DD-r2SCAN predicts that a substitutional Al impurity at the Zn site complexed with a substitutional Al impurity at the Zn site in zinc-blende ZnS (most stable configuration of each charge state) (remark: not checked against measurements) has a V_rel (q = 0) of 0.8 Å^3, a (dE_f/dε_∥)_min over orientations, (001) biaxial strain, tension positive, q = 0 of -16 meV/%, a max. slope of formation energy vs. (001) biaxial tensile strain across orientational variants of the defect, charge 0 of 23 meV/%, a strain derivative of the defect formation energy for uniaxial stress along [110] (tensile strain positive), charge state 0, minimum over defect orientations of -8 meV/% and a rate of change of the formation energy with uniaxial-stress tensile strain along [110], q = 0, highest value over orientations of 25 meV/%.
r2SCAN+rVV10 on rev-vdW-DF2 geometries predicts that an ordered monolayer of the thiol C6H6S (R-SH → RS* + ½ H2, R = phenyl) on bare CoSi2(111), ending in a Si-Co-Si trilayer (remark: this kind of calculation missed its lab check) has a grafting density that minimizes the energy per molecule (candidates 3.28 and 4.1) of 3.28 molecules/nm².
r2SCAN meta-GGA gives a Ga atom (bonded to 4 O; 3.75 Å from the defect) at interstitial H (charge -1; as a hydroxyl; nearest metals Zn at 2.6 Å, Zn at 2.6 Å, In at 2.6 Å, In at 2.6 Å and Ga at 2.7 Å) in non-crystalline In–Ga–Zn oxide with [In]:[Ga]:[Zn] = 5:1:3 (remark: such values missed their lab check; a learned potential made the glass; metals trap two of the electrons, and in HSE06 such forms are almost never as stable as charge +1; includes a lasting rearrangement of the glass) a C_Q(⁷¹Ga) of 24.3 MHz and a η (EFG) of 0.41.
r2SCAN on r2SCAN+rVV10 geometries predicts that the reaction Ge-Se + HCl → Ge-Cl + H-Se of one molecule with one Ge-Se bond in GeSe2 (amorphous) (for one 2.4 Å Ge–Se bond selected for low product energy, attacked Ge coordinated by 4 Se, leaving Se by 2 Ge, Ge–Se–Ge angle 79°) (remark: barely checked against measurements; a learned potential made the glass; probably about 0.2 eV too low, to judge by coupled cluster on molecules; the highest of 3 saddles) has a transition state energy ETS (referenced to the free gas and pristine glass) of 0.69 eV and an activation energy relative to the molecule's lowest-energy state next to the bond of 0.87 eV.
LAK ΔSCF on r2SCAN geometries gives non-crystalline In–Ga–Zn oxide with [In]:[Ga]:[Zn] = 1:3:6 (undefected host, quenched structure no. 7) (remark: such values missed their lab check; a learned potential made the glass) a shift of the mean ΔBE (O 1s − In 3d) from its value in crystalline In2O3 of 0.39 eV, a Δ[EB(O 1s) − EB(Ga 2p)] (mean binding energies, relative to crystalline β-Ga2O3) of -0.12 eV and a shift of the mean ΔBE (O 1s − Zn 2p) from its value in crystalline ZnO of -0.22 eV.
DD-r2SCAN gives a C antisite on the Si site complexed with a Si vacancy in 4H-SiC (P63mc) (most stable configuration of each charge state) (remark: the spin is unsure; its two charges lie on unlike sites or axes; not checked against measurements) a (−/0) defect level above the top of the valence band of 1.65 eV, a rate of change with pressure of ET − EV for the (0/-1) level of -2 meV/GPa and a pressure coefficient of the (0/-1) transition level relative to the conduction band, as depth below the CBM of 5 meV/GPa.
LAK with a full core hole on r2SCAN geometries predicts that an O atom (neighbours Ga at 1.92 Å (which has 5 O), Zn at 1.94 Å (4 O), In at 2.10 Å (6 O)) in non-crystalline In–Ga–Zn oxide with [In]:[Ga]:[Zn] = 2:1:3 (defect-free quenched configuration #1, spectral broadening 1 eV, measured ZnO peak used as the energy calibration standard) (remark: such values missed their lab check; a learned potential made the glass) has a leading-edge position of the O K-edge XAS at σ_abs = 0.25 Mb of 531.66 eV, a centre of gravity of the oxygen K-edge X-ray absorption spectrum over 528–548 eV of 538.58 eV, an energy position of peak 1 of 3 in the O K-edge X-ray absorption near-edge structure of 534.4 eV, an energy of the 2nd of 3 peaks in the O K-edge XANES of 540.3 eV and a hν at O K-edge XAS peak 3 of 3 of 543.2 eV.
rev-vdW-DF2 predicts that the band of the symmetric Zn-O stretch of O bonded to Al and two Zn (mixed with the Zn-O stretch of OH bonded to two Zn; In-O stretch of OH bonded to Al and In; one mode per cell) at the reacting site after the step O-AlCl2* + H2O → O-AlCl(OH)* + HCl (earlier: AlCl3 monomer binds at O-H and loses Cl as HCl) on amorphous InGaZnO4 slab bearing 6.9 OH per square nanometer of surface (slab model with a cell area of 1.2 nm²) (remark: one small patch, and a learned potential made the glass; the product may have lower forms) has an average length of the stretching bonds of 1.938 Å.